Formula & Symmetry & Case & Functional & Remark & Result \\
\hline
InP (F-43m) with Be replacing 3.7% of the In atoms (7.3×10²⁰ cm⁻³) & - & regular array of uncharged dopant atoms, r2SCAN+rVV10-optimized cell of the undoped host, spin-orbit effects omitted & HSE06 on r²SCAN geometries & not checked against measurements & Fermi level below the valence band edge 0.201 eV; Fermi level below the conduction band edge 1.593 eV \\
monoclinic CuAl(100) surface & C2/m & outer planes as cut: AlCu/Cu/Al/Al at depths of 0.0/1.1/1.2/1.5 Å, axes: 12.1 × 4.1 × 6.9 Å & RPBE//rev-vdW-DF2 & not checked against measurements & work function 4.2 eV \\
dissociative ionization of gas-phase ReO₂Cl₂ by electron impact to give ReOCl₂⁺ + O + 2e⁻ & - & - & B2GP-PLYP-D3(BJ)//ωB97X-D3(BJ) & not checked against measurements; a ground state's spin is unsure & thermochemical threshold energy at 0 K 14.96 eV \\
aqueous oxidation of the Si-C bond of Si(OH)3-CH3 (a cluster model of a low-k organosilicate) by peracetic acid & - & explicit solvation by 3 extra waters, 1 molar etchant, oxidation in more than one elementary step & PBE0-D3(BJ)/SMD//B3LYP-D4 & this method missed its lab check; the change with temperature is unreliable & log10 of the Eyring rate per bond in s⁻¹ (80 °C, 1 mol/L of etchant) -9.1 \\
hexagonal boron nitride & P6₃mc & shear displacement of 1/3[-12-10] across the (10-10) slip plane, slip plane in the smaller of the interplanar spacings, 0.73 Å & HSE06 on r²SCAN geometries & not checked against measurements & unstable stacking fault energy (also relaxed sideways) 3386 mJ/m² \\
B segregant at the coincidence interface between Rh(111) and β-Si₃N₄(0001) & - & 1 solute per 1.56 nm², 25:3 surface unit cell match, twist angle 30°, Si₃N₄ strain 2% and 2% & DFT-r2SCAN & not checked against measurements; an idealized interface, with no sites tried inside the Si3N4 & segregation energy from an interstitial site in bulk Rh (negative if bound) (most stable site) -0.88 eV \\
c-silicon & - & nitrogen–antimony complex (Nᵢ–Sb(Si)), charge 0, atom: Sb with 4 Si at 2.54 to 2.78 Å, part of the defect & r²SCAN ΔSCF & such values missed their lab check, which had only other elements; one k-point can split like atoms by about 0.3 eV & core-level Sb 3d binding-energy shift (relative to Sb on Si's site at charge +1) -0.95 eV; initial-state part of the Sb 3d shift (relative to Sb on Si's site at charge +1) -0.90 eV; final-state (screening) part of the Sb 3d shift (relative to Sb on Si's site at charge +1) -0.05 eV \\
SiCl₂SiCl₃ adsorbed on CoSi₂(110) exposing both Co and Si atoms & - & - & r²SCAN+rVV10//rev-vdW-DF2 & the same calculation in rev-vdW-DF2 missed its lab check & formation energy (against HCl(g), SiH4(g) and H2(g)) -5.69 eV \\
H-covered GaN(000-1) & - & neutral O atom on N's site, H on three top atoms in four, 1.05 nm² cell & r²SCAN+rVV10 & its electronic state is in doubt; the polar slab has an unscreened field & Bader charge of the O atom (in the top atomic layer (a threefold site)) -1.36 e \\
amorphous In-Ga-Zn oxide (In:Ga:Zn = 4:2:3) & - & O atom (bonded to 2 In and 2 Ga; 3.57 Å from the defect) at an O vacancy holding two H (charge +2; as one H on metal and a hydroxyl; the missing O was bonded to 4 In; nearest metals In at 2.1 Å, In at 2.3 Å, In at 2.6 Å, In at 2.6 Å and In at 3.3 Å) & DFT-r2SCAN & such values missed their lab check; a learned potential made the glass & quadrupole coupling C_Q of ¹⁷O 1.98 MHz; field-gradient asymmetry η 0.83 \\
the reaction CH3N* → CH2N* + H* on Al-terminated θ-CuAl2(001) & - & - & harmonic transition-state theory on RPBE//rev-vdW-DF2 & - & log10 of the forward rate constant in s⁻¹ (200 °C) -0.7; log10 of the forward rate constant in s⁻¹ (300 °C) 1.6; log10 of the forward rate constant in s⁻¹ (400 °C) 3.3; log10 of the backward rate constant in s⁻¹ (300 °C, per site at unit coverages) 8.1 \\
gaseous BMe2Et⁺ & - & doublet, cation of: ethyldimethylborane & ωB97X-D3(BJ) & - & Hirshfeld charge on the B atom 0.33 e; Hirshfeld charge on each methyl ligand 0.12 e; Hirshfeld charge on the ethyl ligand 0.43 e; Hirshfeld spin population on the B atom 0.20; lowest Hirshfeld spin population on one methyl ligand 0.06; highest Hirshfeld spin population on one methyl ligand 0.11 \\
clean molybdenum (110) surface & - & reaction ZnEt2 → ZnEt* + Et* (ZnEt2 = diethylzinc) at a full inhibitor layer of (dimethylamino)trimethylsilane (bound by SiMe3(NMe2) → SiC5H14N* + ½ H2; 2.0 per nm²), less one molecule per cell,, 1.54 nm² of surface per supercell & optB88-vdW//r²SCAN+rVV10 & not checked against measurements; from a constrained structure, not a true saddle & transition-state energy (relative to the separated reactants) -1.91 eV; shift of the transition-state energy by the inhibitor (inhibited less uninhibited surface, each at its best site) -0.24 eV \\
filled beta-Mn-type Mo₃Ni₂N & - & at the r2SCAN equilibrium geometry & DFT-r2SCAN & - & product ρλ of resistivity and mean free path (constant mean free path) 40.7 ×10⁻¹⁶ Ω m² \\
diamond-cubic germanium & Fd-3m & Arᵢ diffusion, path: the lowest for long-range travel, charge 0 & DFT-HSE06 & the same calculation in r2SCAN missed its lab check & lowest principal value of the saddle's elastic dipole less the ground state's orientation average (positive if it expands the crystal) -11.7 eV; middle principal value of the saddle's elastic dipole less the ground state's orientation average (positive if it expands the crystal) 7.8 eV; highest principal value of the saddle's elastic dipole less the ground state's orientation average (positive if it expands the crystal) 7.8 eV \\
interstitial hydrogen in amorphous indium gallium zinc oxide (In:Ga:Zn = 5:1:6) & - & sample-averaged & r²SCAN + transition-state theory & a learned potential made the glass; the activation energy is too high, to judge by measurements & activation energy of the defect's diffusivity (charge +1, 100 to 400 °C) 1.07 eV \\
adatom of S on the S face on free-standing monolayer WSSe (Janus 2H) & - & - & DFT-HSE06 & depends on the cell's size; such values missed their lab check & transition level above valence band (+1/0) -0.26 eV; transition level below conduction band (+1/0) 2.50 eV; transition level relative to the vacuum level (+1/0) -6.08 eV \\
near-interface regular Si–O bond, a-SiO₂ on a-InGaZnO₄ & - & 0.4 Å into the amorphous InGaZnO4 from interface 1, total charge 0, reaction: Si-O + H2 → Si-H + H-O & HISS & one path at one site in one model; not checked against measurements & energy of the initial state relative to the neutral site alone and H2 in the gas 0.97 eV; energy of the transition state relative to the neutral site alone and H2 in the gas 2.86 eV; energy of the final state relative to the neutral site alone and H2 in the gas 0.93 eV \\
SiHCl₃ adsorbed on β-Si₃N₄(0001) carrying 6.0 F atoms and 6.0 NH groups per square nanometre & - & molecular adsorption, coverage 0.67 nm⁻² & r²SCAN+rVV10 & - & net Bader charge on the adsorbate 0.02 e; vacuum level shift on adsorption 0.22 eV \\
clean ruthenium (0001) surface & - & full inhibitor layer of butylphosphonic acid (bound by BuPO3H2 → PC4H10O3* + ½ H2), 1.57 nm² slab cell, inhibitor loading 5.7 molecules/nm² & r²SCAN+rVV10 & - & diameter of the widest opening once the most weakly held molecule is removed 2.2 Å \\
clean AlN(0001)-(2×2) surface with Al adatoms & - & reaction SiH4(g) → SiH3* + H* (dissociative adsorption; SiH3 goes to the Al adatom and H to the Al rest atom) at an adatom and the nearest rest atom (bare Al and bare Al), simulation box cross-sectional area: 1.00 nm2 & HSE06-D3(BJ)//r²SCAN+rVV10 & not checked against measurements; other bonds change too; the product isn't quite the equation's & reaction energy (from the separated reactants to the product) -1.78 eV \\
otherwise H-passivated 4H-SiC(000-1) surface with bilayer-high steps & - & reaction NH3(g) → NH2* + H* (dissociative adsorption; NH2 goes to the Si atom and H to the C atom) at an atom of a step's edge and a top atom bonded to it (bare Si and bare C), slab model with a 2.62 nm² lateral cell & r²SCAN+rVV10 & - & Bader charge of the reacting C atom at the transition state -2.71 e; Bader charge of the reacting Si atom at the transition state 2.96 e; Bader charge of the reacting N atom at the transition state -1.41 e; Bader charge of the reacting H atom at the transition state 0.41 e \\
aqueous cleavage of the Si-N bond of Si(NH2)2F-NHSiH3 (a cluster model of silicon nitride) by NH2OH (by its O) & - & 3 additional explicit water molecules, 1 M etchant, associative mechanism & r²SCAN-D4/SMD//B3LYP-D4 & this method missed its lab check; the change with temperature is unreliable; probably overstates the barrier, as another protonated group would leave first; ωB97M-V's Si-N barriers are far below those from measured etch rates & log10 of the Eyring rate per bond in s⁻¹ (80 °C, 1 mol/L of etchant) 5.2 \\
InGaZnO₄ in the amorphous state & - & Ga atom (bonded to 5 O; 3.74 Å from the defect) at interstitial H (charge -1; as a hydroxyl; nearest metals Zn at 2.4 Å, Ga at 2.5 Å, Ga at 2.5 Å, In at 2.7 Å and Zn at 3.2 Å) & HSE06 on r²SCAN geometries & such values missed their lab check; a learned potential made the glass; metals trap two of the electrons, and in HSE06 such forms are almost never as stable as charge +1; includes a lasting rearrangement of the glass; the sign means little, as η is near 1 & quadrupole coupling C_Q of ⁷¹Ga -12.6 MHz \\
RuAl (CsCl-type) Σ7(321)[-111] STGB with Si substituted for Ru & - & solute concentration per unit boundary area: 1.0 nm⁻² & PBEsol + Landauer transport & the same calculation in r2SCAN missed its lab check on pure metals' clean boundaries; may not be converged & specific resistance added to the clean boundary's 0.070 fΩ m²; specific resistance 1.14 fΩ m²; mean electron reflection probability 61.0 %; Landauer conductance per area 0.5337 ×10¹⁵ S/m² \\
Hf₀.₅Zr₀.₅O₂ (polar orthorhombic Pca2₁) doped with Ba on 6.25% of the cation sublattice and charge-balanced by vacancies on 3.12% of O sites & - & (001) film, equibiaxial strain -2%, one SQS realization, cell contents Hf₁₅Zr₁₅Ba₂O₆₂ & r²SCAN+rVV10 & - & effective coordination number of O 3.2; mean bond length of O 2.119 Å \\
gas-phase dissociation Si(NMe2)2(OiPr)⁺ → Si(NMe2)(OiPr) + NMe2⁺ & - & - & ωB97M-V//ωB97X-D3(BJ) & not checked against measurements; a ground state's spin is unsure; the ion is taken intact, though it has a lower isomer & dissociation energy at 0 K 5.51 eV \\
a free-standing (111) film of 5 cation layers cut from monoclinic (P21/c) ZrO2 & - & with 4 HF taken up on each face per 49 Å² cell & r²SCAN+rVV10 & not checked against measurements & mean bond length of F bound to 1 cation (at the surface) 2.00 Å; mean Bader charge of F bound to 1 cation (at the surface) -0.74 e; mean bond length of F bound to 2 cations (at the surface) 2.09 Å; mean Bader charge of F bound to 2 cations (at the surface) -0.78 e; mean bond length of O bound to 3 cations (at the surface) 2.08 Å; mean Bader charge of O bound to 3 cations (at the surface) -1.29 e \\
tetragonal titanium trialuminide & I4/mmm & interstitial boron atom (Bᵢ), another low-lying configuration, boron surrounded by 4 aluminum and 2 titanium atoms, 1.91 Å from the nearest titanium position in the pristine host & DFT-r2SCAN & - & vibrational energy ħω of B in the fixed host (lowest of three modes) 65 meV; vibrational energy ħω of B in the fixed host (middle of three modes) 87 meV; vibrational energy ħω of B in the fixed host (highest of three modes) 93 meV \\
cubic platinum & Fm-3m & Oᵢ diffusion & RPBE + harmonic transition-state theory on rescaled r²SCAN geometries and vibrations & the same calculation in r2SCAN missed its lab check on diffusivities; run without spin, though r2SCAN would give the crystal moments; most of the impurity would be trapped at vacancies, so a measured diffusivity would be lower & log10 of the diffusivity in m²/s (100 °C) -25.4; log10 of the diffusivity in m²/s (400 °C) -16.7; log10 of the diffusivity in m²/s (800 °C) -12.7; activation energy of diffusion (Arrhenius slope at 400 °C) 1.45 eV; log10 of the diffusion prefactor D0 in m²/s (400 °C) -5.9 \\
gas-phase silyl group transfer between Nb(CH₃)₃Cl₂ and Si₂H₆ producing Nb(SiH₃)(CH₃)₃Cl and SiH₃Cl & - & - & PBE0-D3(BJ)//ωB97X-D3(BJ) & not checked against measurements & reaction enthalpy at 298 K 70.6 kJ/mol \\
inward diffusion of O at the ferromagnetic Co(0001) surface & - & 2.1 oxygen atoms nm⁻², surface to subsurface (depth ≤ 2.15 Å), most stable site in each region & RPBE + harmonic transition-state theory on rescaled rev-vdW-DF2 geometries and vibrations & - & log10 of the rate constant in s⁻¹ (200 °C) -15.0; log10 of the rate constant in s⁻¹ (300 °C) -10.1; log10 of the rate constant in s⁻¹ (400 °C) -6.6 \\